Q: What does r²SCAN give for norsethite BaMg(CO3)2 (No. 166)?
A: The theoretical density is 3.86 g/cm3, the energy relative to the most stable decomposition products is 2 meV per atom and the E_coh is 5.93 eV per atom.
Experimentally, BaMg(CO3)2 (norsethite, R32) has a density of 3.837 g/cm³.

Task: estimate the r²SCAN+rVV10 result for BaBeTiO4 (P3).
Answer: theoretical density 4.47 g/cm3 and E_coh 6.41 eV per atom

Task: estimate the r²SCAN+rVV10 result for CaSb2S3I2 (No. 12).
Answer: theoretical density 4.16 g/cm3, energy relative to the most stable decomposition products 56 meV per atom and E_coh 3.34 eV per atom

Q: What does r²SCAN give for Li4BaCu3 (No. 189)?
A: The theoretical density is 3.45 g/cm3, the energy relative to the most stable decomposition products is 155 meV per atom, the E_coh is 2.38 eV per atom and the electronic density of states at the Fermi level N(EF) is 0.58 per eV per atom.

Q: What does r²SCAN+rVV10 give for KNaSb2S4 (No. 13)?
A: The theoretical density is 3.45 g/cm3, the energy relative to the most stable decomposition products is 6 meV per atom and the E_coh is 3.33 eV per atom.

Q: What does GGA-PBEsol give for Cs3SbSe3 (No. 198)?
A: The theoretical density is 4.31 g/cm3.

Q: What does GGA-PBEsol give for SrAs (No. 189)?
A: The theoretical density is 4.52 g/cm3 and the electronic density of states at the Fermi level N(EF) is 0.02 per eV per atom.

Task: estimate the r²SCAN result for NaCu2S2 (No. 160).
Answer: theoretical density 4.10 g/cm3, energy relative to the most stable decomposition products 42 meV per atom, E_coh 3.56 eV per atom and electronic density of states at the Fermi level N(EF) 0.48 per eV per atom

Task: estimate the optB86b-vdW result for TeSe5 (No. 3).
Answer: theoretical density 5.46 g/cm3 and energy relative to the most stable decomposition products 10 meV per atom

Q: What does vdW-DF3-opt2 give for YSeS (P4/nmm)?
A: The theoretical density is 5.27 g/cm3, the energy relative to the most stable decomposition products is 24 meV per atom and the electronic density of states at the Fermi level N(EF) is 0.18 per eV per atom.

Q: What does HSE06 give for Li2IrSi (No. 216)?
A: The theoretical density is 8.10 g/cm3.

Task: estimate the r²SCAN result for AgCu2PSe4 (Pmn21).
Answer: theoretical density 5.54 g/cm3, energy relative to the most stable decomposition products -2 meV per atom and E_coh 3.21 eV per atom

Q: What does r²SCAN give for BaNiAsH (No. 129)?
A: The theoretical density is 5.71 g/cm3, the energy relative to the most stable decomposition products is 16 meV per atom, the E_coh is 3.69 eV per atom and the electronic density of states at the Fermi level N(EF) is 0.43 per eV per atom.

Q: What does r²SCAN+rVV10 give for Ba3SbI3 (No. 47)?
A: The theoretical density is 4.46 g/cm3, the energy relative to the most stable decomposition products is 23 meV per atom and the E_coh is 3.81 eV per atom.

Task: estimate the r²SCAN+rVV10 result for HgTl3Bi (No. 65).
Answer: theoretical density 11.69 g/cm3, energy relative to the most stable decomposition products 17 meV per atom, E_coh 2.09 eV per atom and electronic density of states at the Fermi level N(EF) 0.38 per eV per atom

Q: What does r²SCAN give for MgBe2N2 (P-3m1)?
A: The theoretical density is 3.09 g/cm3, the energy relative to the most stable decomposition products is -93 meV per atom and the E_coh is 4.99 eV per atom.

Q: What does LDA give for PdTe3Se2 (No. 164)?
A: The theoretical density is 7.42 g/cm3 and the electronic density of states at the Fermi level N(EF) is 0.14 per eV per atom.

Q: What does r²SCAN give for ScAlF6 (No. 148)?
A: The theoretical density is 2.97 g/cm3, the energy relative to the most stable decomposition products is -5 meV per atom and the E_coh is 5.68 eV per atom.

Q: What does r²SCAN give for Ca2HoSbO6 (Pc)?
A: The theoretical density is 5.94 g/cm3 and the energy relative to the most stable decomposition products is -17 meV per atom.

Task: estimate the r²SCAN+rVV10 result for RaAc3Bi4 (No. 221).
Answer: theoretical density 8.59 g/cm3, energy relative to the most stable decomposition products 103 meV per atom, E_coh 4.03 eV per atom and electronic density of states at the Fermi level N(EF) 0.55 per eV per atom

Q: What does r²SCAN give for Hf2TiSb (I-42m)?
A: The theoretical density is 10.41 g/cm3, the energy relative to the most stable decomposition products is 82 meV per atom, the E_coh is 5.36 eV per atom and the electronic density of states at the Fermi level N(EF) is 0.79 per eV per atom.

Task: estimate the r²SCAN result for LaAu3 (No. 225).
Answer: theoretical density 13.53 g/cm3, E_coh 4.25 eV per atom and electronic density of states at the Fermi level N(EF) 0.252 per eV per atom

Task: estimate the r²SCAN result for Lu4NiGa12 (No. 229).
Answer: theoretical density 8.97 g/cm3, energy relative to the most stable decomposition products -6 meV per atom, E_coh 3.84 eV per atom and electronic density of states at the Fermi level N(EF) 0.16 per eV per atom

Task: estimate the r²SCAN result for Nb3Mo2 (No. 139).
Answer: theoretical density 9.23 g/cm3, E_coh 6.23 eV per atom and electronic density of states at the Fermi level N(EF) 0.63 per eV per atom